Relaxed structures from a DFT study of these cases:
- interstitial O in Al3Li (Pm-3m)
- interstitial O next to a vacancy of Li in Al3Li (Pm-3m)
- interstitial O next to a vacancy of Al in Al3Li (Pm-3m)

They can include metastable forms and reference structures, such as a clean host or a free molecule. Learned potentials proposed many of the starting structures, and made any amorphous part.

A periodic cell (Al162Li54O), relaxed in r2SCAN:
217
Lattice="12.0029 0 12.0029 0 12.0029 12.0029 -12.0029 0 12.0029" pbc="T T T"
Al 2.053 1.948 4.086
Al -4.006 1.998 6.003
Al -0.008 1.979 6.041
Al -2.009 3.996 6.01
Al 2.022 4.009 6.041
Li -4.006 0.001 8.007
Al -2.002 1.998 8.007
Al 2.005 1.996 8.018
Al 6.004 1.996 8.007
Li -4.002 4 8.003
Li 0 4.001 8.012
Li 4.008 4.003 8.015
Al -1.999 6 8.002
Al 2.003 6.003 8.007
Li 0.001 8.003 8.003
Al -6.007 0.004 10.008
Al -2.002 0.002 10.006
Al 2.001 0 10.008
Al -4.002 2.003 10.005
Al 0.001 1.999 10.011
Al 4.001 2 10.008
Al 7.997 1.996 10
Al -6.001 4.003 10.002
Al -1.999 3.999 10.003
Al 2.002 4 10.011
Al 6 4.002 10.004
Al -4 6.001 10.002
Al 0.002 6 10.003
Al 3.999 6.003 10.006
Al -2 8.001 10.002
Al 1.998 8.003 10.005
Al -0.002 10.002 10.002
Li -8.002 0 12.003
Li -4.004 0.004 12.007
Li 0.001 0.002 12.005
Li 4.001 0 12.003
Al -5.997 2.006 12.007
Al -1.997 2 12.006
Al 2.002 1.999 12.008
Al 5.996 2 12.003
Li -7.996 4.003 11.997
Li -3.994 4.003 12.002
Li 0.002 3.999 12.006
Li 3.999 4 12.005
Li 7.988 4.003 11.996
Al -1.998 5.999 12.002
Al 2.001 5.998 12.006
Al 5.998 6.003 12.005
Li -4 8.001 11.998
Li -0.002 7.995 12.002
Li 3.997 8.005 12.007
Al 1.995 9.998 12.007
Li -0.002 11.997 11.997
Al -5.997 0.004 14.008
Al -1.997 0.003 14.003
Al 2.002 0.005 14.002
Al 5.996 0 14.003
Al 11.918 1.948 13.951
Al -7.973 2.004 14.007
Al -3.99 2.001 14.004
Al 0.003 1.999 14.002
Al 3.996 1.999 14.002
Al 7.986 1.996 13.999
Al -5.983 4.006 14.004
Al -1.997 4 14.004
Al 2.002 3.998 14.002
Al 5.993 4 14.002
Al 9.963 4.009 13.982
Al -7.984 6.016 14.008
Al -3.994 6.002 14.002
Al 0.001 5.998 14.004
Al 3.998 5.998 14.003
Al 7.997 6.003 14.001
Al -2.001 7.995 14.002
Al 2 7.991 14.004
Al 5.999 8.003 14.006
Al -0.006 9.984 14.004
Al 3.997 9.998 14.008
Al -2.015 11.985 14.008
Al 1.997 11.974 14.007
O -10.977 2.975 14.978
Li 0.002 0.003 16.002
Li 3.999 0.002 16.002
Al -5.983 2.001 16.009
Al -1.997 2.001 16.003
Al 2.002 1.999 16.001
Al 5.993 1.999 16.003
Al 9.963 1.979 16.012
Li -7.945 4.02 16.023
Li -3.992 4.003 16.006
Li 0.003 3.998 16.001
Li 3.998 3.999 16.002
Li 7.991 4.001 16.004
Li 11.959 4.045 16.048
Al -5.992 6.011 16.007
Al -1.999 6 16.003
Al 2 5.998 16.003
Al 6.001 6 16.002
Li -4.001 8.002 16.004
Li -0.002 7.993 16.006
Li 4.002 7.995 16.006
Li 8 8.003 16.003
Al -6.003 10.004 16.005
Al -2.01 9.993 16.007
Al 2 9.984 16.009
Al 6.002 10.002 16.006
Li -0.019 11.946 16.023
Li 4.007 11.997 16.006
Al 2.001 0.003 18.001
Al 5.998 0.002 18.006
Al -7.984 2.005 18.019
Al -3.994 1.999 18.005
Al 0.001 2.001 18.001
Al 3.998 2 18.001
Al -5.992 4.004 18.014
Al -1.999 4 18.003
Al 2 4 18.001
Al 6.001 3.999 18.003
Al -11.998 6.01 18.013
Al -7.989 6.015 18.017
Al -4 6.003 18.006
Al 0.001 6 18.003
Al 4.002 5.999 18.002
Al 8.002 6 18.003
Al -10 8.007 18.005
Al -5.999 8.006 18.009
Al -2.002 8.001 18.006
Al 2.002 7.995 18.005
Al 6.002 8.001 18.004
Al -4.005 10 18.009
Al -0.003 9.993 18.014
Al 4.005 9.998 18.008
Al 8.003 10.002 18.004
Al -2.014 11.99 18.017
Al 1.996 11.985 18.019
Al 6.006 11.999 18.008
Li 3.997 0.004 20.008
Al -2.001 1.999 19.998
Al 2 2.001 19.994
Al 5.999 2.003 20.006
Li -4.001 4.001 20.005
Li -0.002 4.003 19.996
Li 4.002 4.003 19.998
Al -5.999 6.006 20.009
Al -2.002 6.003 20.004
Al 2.002 6.002 19.998
Al 6.002 6.001 20.003
Li -8.003 8.007 20.01
Li -4.003 8.004 20.007
Li 0 8.002 20.005
Li 4.006 8.001 20.003
Li 8.006 7.998 20.001
Al -6.007 10.007 20.008
Al -2.005 10 20.009
Al 2.005 10 20.01
Al 6.008 9.996 20.008
Al 10.003 10.002 20.003
Li -0.002 11.996 20.018
Li 4.008 11.996 20.013
Li 8.003 11.998 20.003
Al 1.995 0.004 22.001
Al -0.006 2.001 21.987
Al 3.997 2.006 22.001
Al -2.01 4.004 21.996
Al 2 4.006 21.987
Al -4.005 6.006 22.003
Al -0.003 6.011 21.996
Al 4.005 6.005 22.001
Al -6.007 8.005 22.01
Al -2.005 8.006 22.003
Al 2.005 8.007 22.003
Al 6.008 8.005 21.999
Al -8.006 10.008 22.011
Al -4.004 10.007 22.01
Al -0.001 10.004 22.007
Al 4.002 10.001 22.004
Al 7.999 9.996 21.999
Al 6.003 12.001 22.004
Al 9.998 11.999 22.001
Li -0.019 4.02 23.949
Al -2.015 2.005 23.988
Al 1.997 2.004 23.977
Al -2.014 6.015 23.993
Al 1.996 6.016 23.988
Al 6.006 6.005 24.002
Li -4.006 8.007 24.006
Li -0.002 8.015 23.999
Li 4.008 8.011 23.999
Al -6.007 10.008 24.01
Al -2.002 10.006 24.008
Al 2.001 10.008 24.006
Al 6.003 10.001 24.004
Al 9.998 9.998 24.002
Li 7.993 11.996 23.999
Al 2.053 4.086 25.954
Al -0.008 6.041 25.985
Al -2.002 8.007 26.003
Al 2.005 8.018 26.002
Al 6.004 8.007 26.002
Al -4.002 10.005 26.009
Al 0.001 10.011 26.005
Al 4.001 10.008 26.006
Al 7.997 10 26.002
Al -2.009 6.01 28.002
Al 2.022 6.041 28.015
Li 0 8.012 28.007
Li 4.008 8.015 28.009
Al -1.999 10.003 28.005
Al 2.002 10.011 28.006
Li -3.994 12.002 28.009
Li 7.988 11.996 28.009
Al -1.999 8.002 30.006
Al 0.002 10.003 30.006
Al 3.999 10.006 30.009
Al -1.998 12.002 30.005
Al 1.998 10.005 32.009
Li -0.002 12.002 32.001

A periodic cell (Al162Li53O), relaxed in r2SCAN:
216
Lattice="12.0029 0 12.0029 0 12.0029 12.0029 -12.0029 0 12.0029" pbc="T T T"
Al -2.01 1.991 4.011
Al 1.992 1.992 4.022
Al -6.003 -0.001 6
Al -0.006 1.999 6.018
Al 3.995 1.994 6.002
Al 1.994 3.995 6.002
Al -0.002 6.003 6.003
Li -4.002 0 8.001
Li 8.013 0.001 8.013
Al -2.001 2.002 8.009
Al 2 2 8.012
Al 6.001 1.997 8.002
Li -3.999 4.007 8.004
Li -0.002 4.003 8.009
Li 3.996 3.996 7.998
Al -1.999 6.006 8.006
Al 1.997 6.001 8.002
Li 0.001 8.013 8.013
Al -1.999 0.001 10.004
Al 2 0.001 10.006
Al 6.004 0.002 10.006
Al -7.992 1.991 9.993
Al -3.994 2.002 10.002
Al 0.001 2 10.006
Al 3.999 2 10.006
Al 8.002 2.001 10.005
Al -1.998 4.004 10.005
Al 2 3.999 10.006
Al 5.999 3.998 10
Al -3.997 6.006 10.004
Al 0.002 6.004 10.006
Al 3.998 5.999 10
Al -1.991 8.013 10.012
Al 2.001 8.002 10.005
Li 0.003 0.003 12.006
Li 4 0.002 12.004
Li 8.001 0.001 12.004
Al -5.985 1.999 11.997
Al -1.997 2 12.004
Al 2.002 2.002 12.005
Al 5.995 2.001 12.004
Al 9.984 2.001 11.991
Li -3.994 4.003 12.001
Li 0.002 4 12.004
Li 4 4 12.004
Li 7.994 4.002 12.001
Al -6 6.003 12.001
Al -1.997 6.004 12.005
Al 2.001 5.995 12.004
Al 6 6 12.002
Li -3.99 8.013 12.004
Li 0.001 8.001 12.004
Li 4.002 7.994 12.001
Al -1.967 10.036 12.013
Al 2.001 9.984 11.991
O -11 1.003 13.006
Al -1.997 0.001 14.003
Al 2.002 0.003 14.005
Al 5.995 0.001 14.004
Al -7.981 1.992 13.995
Al -3.991 2 14.003
Al 0.003 2.002 14.005
Al 3.997 2.002 14.005
Al 7.991 2.002 14.005
Al 11.916 2.019 14.022
Al -6.001 3.995 13.997
Al -1.997 3.999 14.003
Al 2.002 3.997 14.005
Al 5.997 4.001 14.004
Al -4.001 6.001 14
Al 0.001 5.995 14.004
Al 4.001 5.997 14.004
Al 7.998 6.002 14.008
Al -1.998 8.002 14.004
Al 2.002 7.991 14.005
Al 6.002 7.998 14.008
Al -4.001 10.005 14.004
Al -0.012 9.984 14.004
Al 2.019 11.916 14.022
Li 0.002 0.002 16.003
Li 4 0.001 16.002
Al -6.001 1.994 15.998
Al -1.997 2 16.002
Al 2.002 2.002 16
Al 5.997 2.001 16.004
Li -8.005 3.997 16
Li -4.005 3.996 15.999
Li 0.001 4 16.002
Li 4.001 4.001 16.004
Li 7.996 4.006 16.009
Li 12 3.995 15.998
Al -6.008 5.994 15.998
Al -2.003 5.999 16.001
Al 2.001 5.997 16.004
Al 6.003 6.003 16.005
Al 9.999 6.004 16.008
Li -4.007 7.996 16.003
Li -0.002 7.994 16.005
Li 4.006 7.996 16.009
Li 8.004 8.004 16.01
Al -2.012 9.991 16.014
Al 1.991 9.993 16.014
Al 6.004 9.999 16.008
Li 3.995 12 15.998
Li -0.022 11.981 16.057
Al -1.997 0.002 18.007
Al 2.001 0.001 17.998
Al -4.001 1.997 18.004
Al 0.001 2.001 17.998
Al 4.001 2.001 18
Al 7.998 2.005 18.005
Al -6.008 3.995 17.997
Al -2.003 3.998 18.002
Al 2.001 4.001 18
Al 6.003 4.003 18.006
Al 9.999 4.005 18.007
Al -8.008 5.994 17.997
Al -4.005 5.996 17.999
Al -0.001 6 18.003
Al 4.003 6.003 18.006
Al 8.001 6.009 18.012
Al -6.007 7.998 17.999
Al -2.005 7.998 18.005
Al 2.005 7.998 18.005
Al 6.009 8.001 18.012
Al 10.004 8.006 18.009
Al -4.005 9.997 18.005
Al -0.003 9.992 18.013
Al 4.005 9.999 18.007
Al 8.006 10.004 18.009
Al -2.011 12 18.013
Al 1.999 11.997 18.021
Al 6.003 12.001 18.006
Li 0.001 0.001 20.004
Al -1.998 2.001 20.005
Al 2.002 2.002 19.994
Al 6.002 2.005 20.001
Li -4.007 4 19.999
Li -0.002 4.002 19.997
Li 4.006 4.006 19.999
Al -6.007 5.996 20.001
Al -2.005 6.002 20.001
Al 2.005 6.002 20.001
Al 6.009 6.009 20.003
Li -8.003 7.996 19.999
Li -4.003 8 20.003
Li 0 8.001 20.004
Li 4.007 8.004 20.007
Li 8.01 8.01 20.013
Al -10.002 10.005 20.005
Al -6 9.997 20.001
Al -2.002 10.001 20.006
Al 2.002 10.002 20.012
Al 6.006 10.004 20.009
Li -0.002 12.001 20.013
Li 4.003 12.001 20.012
Al -1.967 0.01 22.039
Al -0.012 2.001 21.987
Al -2.012 4.012 21.994
Al 1.991 4.011 21.996
Al 6.004 4.005 22.002
Al -4.005 6.002 22
Al -0.003 6.01 21.995
Al 4.005 6.004 22.002
Al -6 7.998 22
Al -2.002 8.003 22.004
Al 2.002 8.009 22.005
Al 6.006 8.006 22.007
Al -11.993 10.036 22.039
Al -7.991 9.991 21.994
Al -4 10.001 22.004
Al 0.001 10.004 22.007
Al 4.004 10.005 22.008
Al 8.013 10.012 22.014
Al -5.993 12 21.995
Al 2.019 2.019 23.919
Li 3.995 3.995 24.003
Li -0.022 4.054 23.984
Al -2.011 6.01 24.003
Al 1.999 6.018 24
Li -4.002 8.001 24.006
Li -0.002 8.01 24.004
Li 4.003 8.009 24.004
Al -5.993 9.992 24.003
Al -1.999 10.004 24.007
Al 2 10.006 24.007
Al 6.004 10.006 24.008
Li -7.949 11.981 23.984
Li -3.993 12.001 24.004
Al -2.01 4.011 25.997
Al 1.992 4.022 25.998
Al -0.006 6.018 26.005
Al 3.995 6.002 25.999
Al -2.001 8.009 26.008
Al 2 8.012 26.006
Al 6.001 8.002 26.003
Al -7.992 9.993 25.997
Al -3.994 10.002 26.008
Al 0.001 10.006 26.006
Al 3.999 10.006 26.006
Al -5.985 11.997 26.005
Al 9.984 11.991 26.007
Al 1.994 6.002 28.001
Li -0.002 8.009 28.009
Li 3.996 7.998 28.002
Al -1.998 10.005 28.01
Al 2 10.006 28.005
Al 5.999 10 28.004
Li -3.994 12.001 28.009
Li 7.994 12.001 28.008
Al 1.997 8.002 30.007
Al 0.002 10.006 30.01
Al 3.998 10 30.005
Al -1.991 10.012 32.019
Li 4.002 12.001 32
Al 2.001 11.991 33.99

A periodic cell (Al161Li54O), relaxed in r2SCAN:
216
Lattice="12.0029 0 12.0029 0 12.0029 12.0029 -12.0029 0 12.0029" pbc="T T T"
Al -0.028 2.034 2.065
Li 0.015 0 3.98
Al -1.996 2.001 4
Li 0 4.012 4.026
Al -1.996 -0.001 6
Al 5.997 -0.001 6
Al -4.001 2 6.001
Al -0.003 1.999 6.014
Al 4.004 1.999 6.014
Al -2.003 4.001 6.005
Al 2 4.004 6.019
Al -0.002 6.002 6.004
Li -8.017 0 8.022
Li -3.996 0.003 8.001
Li 7.997 0.003 8.001
Al -1.994 1.999 8.004
Al 2 1.995 8.009
Al 5.995 1.999 8.004
Li -4 3.999 8.003
Li 0 3.998 8.009
Li 4.001 3.998 8.009
Al -2.002 6.002 8.003
Al 2 5.991 7.998
Al -1.997 0 10.005
Al 2 -0.001 10.006
Al 5.998 0 10.005
Al -3.998 2.001 10.003
Al 0.001 1.999 10.007
Al 4 1.999 10.007
Al 7.999 2.001 10.003
Al -1.999 3.999 10.004
Al 2 4.003 10.011
Al 6 3.999 10.004
Al -4.003 6 10.004
Al -0.002 6 10.002
Al 4.003 6 10.002
Al -10.002 0.091 10.095
Li -4.005 0.004 12.003
Li 0.002 0 12.003
Li 3.999 0 12.003
Li 8.006 0.004 12.003
Li -8.018 0.059 12.003
Al -6.024 2.007 12.003
Al -1.999 1.999 12.003
Al 2 2 12.003
Al 6 1.999 12.003
Li -8.052 3.945 12.003
Li -4.004 3.998 12.003
Li 0.001 4.003 12.003
Li 4 4.003 12.003
Li 8.005 3.998 12.003
Al -6.014 5.99 12.003
Al -2.002 6 12.003
Al 2 6.014 12.003
Al 6.003 6 12.003
Li -0.007 8.008 12.003
Al 2 9.93 12.003
Al -1.989 10.012 12.003
Al -10.002 0.091 13.911
Al -1.997 0 14.001
Al 2 -0.001 14
Al 5.998 0 14.001
Al -3.998 2.001 14.003
Al 0.001 1.999 13.999
Al 4 1.999 13.999
Al 7.999 2.001 14.003
Al -10.002 3.989 14.043
Al -5.997 4.01 14.007
Al -1.999 3.999 14.002
Al 2 4.003 13.995
Al 6 3.999 14.002
Al 9.998 4.01 14.007
Al -8.002 6 14.007
Al -4.003 6 14.002
Al -0.002 6 14.004
Al 4.003 6 14.004
Al 8.004 6 14.002
Al -2.003 8.002 14.004
Al 2 8.001 14.017
Al -0.015 9.973 14.033
Al 4.016 9.973 14.033
Al -2.001 12.001 14.002
Al -7.974 2.034 14.068
Li -8.017 0 15.983
Li -3.996 0.003 16.005
Li 7.997 0.003 16.005
Al -10.002 2.007 16.008
Al -6.006 2.001 16.003
Al -1.994 1.999 16.002
Al 2 1.995 15.997
Al 5.995 1.999 16.002
Li -8.002 4.012 16.029
Li -4 3.999 16.003
Li 0 3.998 15.997
Li 4.001 3.998 15.997
Li 8.001 3.999 16.003
Al -10.002 5.999 16.005
Al -6 6.005 16.008
Al -2.002 6.002 16.002
Al 2 5.991 16.008
Al 6.003 6.002 16.002
Al 10.001 6.005 16.008
Li -3.999 8.006 16
Li 0.006 7.999 16.011
Li 3.995 7.999 16.011
Al -2.003 10.005 16.006
Al 2 10.014 15.977
Al -1.996 -0.001 18.006
Al 5.997 -0.001 18.006
Al -4.001 2 18.004
Al -0.003 1.999 17.992
Al 4.004 1.999 17.992
Al -5.999 4.001 18.008
Al -2.003 4.001 18.001
Al 2 4.004 17.987
Al 6.004 4.001 18.001
Al -7.999 6.002 18.007
Al -4.001 6.005 18.004
Al -0.002 6.002 18.002
Al 4.003 6.002 18.002
Al 8.002 6.005 18.004
Al -6.002 8.003 18.005
Al -2 8.003 18.004
Al 2 8.004 18.007
Al 6.001 8.003 18.004
Al 10.003 8.003 18.005
Al -8.003 10.002 18.005
Al -4.001 10.006 18.004
Al 0.001 10.002 18.004
Al 4 10.002 18.004
Al 2 12 17.995
Li 0.015 0 20.025
Al -1.996 2.001 20.006
Al 2 2.007 20.001
Al 5.997 2.001 20.006
Li -4.002 3.999 20.005
Li 0 4.012 19.98
Li 4.001 4.012 19.98
Al -6 6.002 20.006
Al -2.002 6.005 20.001
Al 2 5.999 20.004
Al 6.003 6.005 20.001
Li -11.997 7.999 19.998
Li -8.008 7.999 19.998
Li -4.002 8.006 20.009
Li 0.004 8.005 20.007
Li 3.997 8.005 20.007
Li 8.003 8.006 20.009
Al -10.002 10.014 20.032
Al -5.999 10.005 20.002
Al -1.996 10.002 20.006
Al 2 10.009 20.005
Al 5.997 10.002 20.006
Li 0.004 12.001 20.007
Li 3.997 12.001 20.007
Al -0.028 2.034 21.941
Al 4.029 2.034 21.941
Al -2.005 4.01 22.002
Al 2 3.989 21.966
Al 6.006 4.01 22.002
Al -3.999 6 22.007
Al 0 6 22.002
Al 4.001 6 22.002
Al -10.002 8.001 21.992
Al -5.999 8.002 22.005
Al -1.994 8.002 22.006
Al 2 8 22.009
Al 5.995 8.002 22.006
Al 10 8.002 22.005
Al -7.987 9.973 21.976
Al -3.996 10.004 22.006
Al 0.002 10.004 22.008
Al 3.999 10.004 22.008
Al 7.997 10.004 22.006
Al 11.988 9.973 21.976
Al -6.001 12.001 22.006
Al 10.002 12.001 22.006
Li 0.016 0.059 24.006
Al -1.978 2.007 24.006
Li 0.05 3.945 24.006
Al -1.988 5.99 24.006
Al 2 5.964 24.006
Li -7.995 8.008 24.006
Li -3.997 8.002 24.006
Li 0.007 7.996 24.006
Li 3.994 7.996 24.006
Li 7.998 8.002 24.006
Al -6.013 10.012 24.006
Al -1.998 10.003 24.006
Al 2 10.004 24.006
Al 5.999 10.003 24.006
O -10.002 11.826 24.006
Al 0 6 26.01
Al -5.999 8.002 26.007
Al -1.994 8.002 26.006
Al 2 8 26.003
Al 5.995 8.002 26.006
Al -3.996 10.004 26.006
Al 0.002 10.004 26.003
Al 3.999 10.004 26.003
Al 7.997 10.004 26.006
Al -6.001 12.001 26.005
Li -4.002 8.006 28.003
Li 0.004 8.005 28.005
Li 3.997 8.005 28.005
Al -5.999 10.005 28.009
Al -1.996 10.002 28.006
Al 2 10.009 28.007
Al 5.997 10.002 28.006
Li 0.004 12.001 28.005
Li 3.997 12.001 28.005
Al 2 8.004 30.004
Al -4.001 10.006 30.007
Al 0.001 10.002 30.008
Al 2 12 30.017
Al -2.003 10.005 32.005

A periodic cell (Al161Li54O), relaxed in r2SCAN:
216
Lattice="12.0029 0 12.0029 0 12.0029 12.0029 -12.0029 0 12.0029" pbc="T T T"
Li 0.006 0.003 3.998
Li 3.99 0.003 3.996
Al -1.996 2.004 4.002
Al 1.998 2.008 4.016
Li 0.001 4.011 4.024
Al -1.999 0 6.003
Al 5.998 0 6.002
Al -4.001 2 6.001
Al -0.003 2.001 6.02
Al 4.003 2.001 6.022
Al -2.003 4.002 6.006
Al 2 4.005 6.025
Li -3.999 0.003 8.002
Li 7.998 0.004 8.002
Al -1.997 2 8.007
Al 2 1.996 8.016
Al 5.998 2.001 8.008
Li -4.002 4 8.002
Li -0.001 4 8.012
Li 4.002 4 8.013
Al -2.002 6.003 8.004
Al 2 5.994 8.001
Al -6.004 0.002 10.001
Al -1.999 0 10.006
Al 6.001 0.002 10.007
Al -4 2.002 10.002
Al 0 1.999 10.009
Al 4.001 2 10.01
Al -1.999 4 10.005
Al 2 4.003 10.013
Al 6.002 4 10.006
Al -4.003 6.002 10.004
Al -0.002 6.001 10.003
Al 4.003 6.001 10.003
Li -8.007 0.032 12.003
Li -4.007 0.005 12.003
Li 4 -0.001 12.003
Li 8.02 0.018 12.003
Al -6.027 2.007 12.003
Al -2.001 2 12.003
Al 2 2 12.003
Al 6.005 2.001 12.003
Li -8.019 3.984 12.003
Li -4.005 4 12.003
Li 0.001 4.004 12.003
Li 4.001 4.004 12.003
Al -2.001 6.003 12.003
Al 2 6.017 12.003
Li 0 8.017 12.003
Al 1.999 9.989 12.003
Al -10.01 0.036 13.982
Al -6.004 0.002 14.004
Al -1.999 0 14
Al 6.001 0.002 13.999
Al 10.004 0.005 14.003
Al -4 2.002 14.004
Al 0 1.999 13.997
Al 4.001 2 13.996
Al 8.009 2.006 13.999
Al -10.024 3.993 14.024
Al -5.998 4.009 14.009
Al -1.999 4 14.001
Al 2 4.003 13.993
Al 6.002 4 14
Al -8.007 6 14.006
Al -4.003 6.002 14.002
Al -0.002 6.001 14.003
Al 4.003 6.001 14.002
Al -2.002 8.005 14.003
Al 2 8.004 14.015
Al -0.009 9.981 14.033
Al 4.006 9.982 14.03
Al -7.99 2.039 14.066
Al 11.976 2.052 14.06
Li -3.999 0.003 16.004
Li 7.998 0.004 16.004
Al -6.007 2.003 16.006
Al -1.997 2 15.999
Al 2 1.996 15.99
Al 5.998 2.001 15.998
Li -8.01 4.011 16.027
Li -4.002 4 16.004
Li -0.001 4 15.994
Li 4.002 4 15.993
Li 8.009 3.999 15.996
Al -10.005 5.997 16.004
Al -6.002 6.005 16.007
Al -2.002 6.003 16.002
Al 2 5.994 16.005
Al 6.005 6.003 16
Al 10.002 6.002 16.004
Li -3.999 8.006 16
Li 0.003 8 16.01
Li 3.997 8 16.008
Al -2.003 10.007 16.007
Al 1.999 10.001 16.002
Al 6.001 10.006 16.006
Al -1.999 0 18.003
Al 5.998 0 18.003
Al -4.001 2 18.005
Al -0.003 2.001 17.986
Al 4.003 2.001 17.984
Al -5.999 4.003 18.01
Al -2.003 4.002 18
Al 2 4.005 17.981
Al 6.004 4.003 17.999
Al -7.999 6.003 18.007
Al -4.001 6.004 18.006
Al -0.004 6.002 18.002
Al 4.004 6.003 18.002
Al 8.002 6.004 18.003
Al 11.999 6.002 18.006
Al -6.002 8.003 18.005
Al -2.002 8.003 18.006
Al 2 8 18.012
Al 6.001 8.003 18.004
Al 10.001 8.003 18.002
Al -8.001 10 17.999
Al -4.001 10.006 18.005
Al -0.002 9.999 18.011
Al 4.002 10 18.009
Al 2 11.999 18.006
Li 0.006 0.003 20.008
Li 3.99 0.003 20.01
Al -1.996 2.004 20.004
Al 1.998 2.008 19.989
Al 5.996 2.003 20.003
Li -3.994 3.999 20.013
Li 0.001 4.011 19.982
Li 3.993 4.011 19.981
Al -5.998 6.003 20.009
Al -2 6.002 20.005
Al 1.998 5.997 20.005
Al 6.001 6.005 20.002
Li -12 8 19.999
Li -8.006 8 20.001
Li -4.004 8.006 20.009
Li 0.002 7.995 20.016
Li 3.998 8.003 20.009
Li 8.004 8.006 20.009
Al -10.003 10.001 20.007
Al -6.002 10.006 20.003
Al -1.998 10 20.009
Al 2 10.005 20.011
Al 5.998 10.002 20.008
Li 0.001 12 20.012
Li 3.999 12.001 20.013
Al 4.012 2.039 21.943
Al -0.027 2.052 21.949
Al -1.999 0.005 22.005
Al 1.993 0.036 22.027
Al -3.994 2.006 22.01
Al -1.982 4.011 22.019
Al 1.979 3.993 21.985
Al 6.005 4.009 22
Al -3.996 5.999 22.01
Al -0.001 5.974 22.023
Al 3.996 6 22.003
Al -10.003 8.004 21.994
Al -6 8.004 22.007
Al -1.994 7.998 22.009
Al 1.996 7.993 22.013
Al 5.995 8.003 22.006
Al 10.001 8.005 22.006
Al -7.997 9.982 21.979
Al -3.997 10.003 22.007
Al 0.001 10 22.01
Al 3.998 10.002 22.01
Al 7.998 10.007 22.006
Al 11.994 9.981 21.976
Al 2 12.001 22.012
Li -0.011 0.02 24.006
Al -1.922 2.046 24.006
Li 1.937 1.988 24.006
Li -3.986 3.998 24.006
Al 1.964 5.928 24.006
Al -5.999 6.002 24.006
Al -1.967 5.968 24.006
Al 5.994 5.996 24.006
Li -8.003 8.016 24.006
Li -3.991 7.995 24.006
Li 0.005 7.984 24.006
Li 3.985 7.986 24.006
Li 7.999 8.005 24.006
Al -6.008 10.011 24.006
Al -1.999 10.001 24.006
Al 1.999 9.999 24.006
Al 6 10.004 24.006
Al 10.008 10.012 24.006
O -10.011 11.933 24.006
Li 0 12.001 24.006
Al -1.982 4.011 25.993
Al -3.996 5.999 26.002
Al -0.001 5.974 25.989
Al -6 8.004 26.004
Al -1.994 7.998 26.003
Al 1.996 7.993 25.998
Al 5.995 8.003 26.006
Al -3.997 10.003 26.005
Al 0.001 10 26.001
Al 3.998 10.002 26.001
Al 7.998 10.007 26.005
Al 2 12.001 26
Li -4.004 8.006 28.003
Li 0.002 7.995 27.996
Li 3.998 8.003 28.003
Al -1.998 10 28.003
Al 2 10.005 28
Al 5.998 10.002 28.004
Li 0.001 12 28
Li 3.999 12.001 27.999
Al 2 8 29.999
Al -4.001 10.006 30.007
Al -0.002 9.999 30.001
Al 2 11.999 30.006
Al -2.003 10.007 32.005
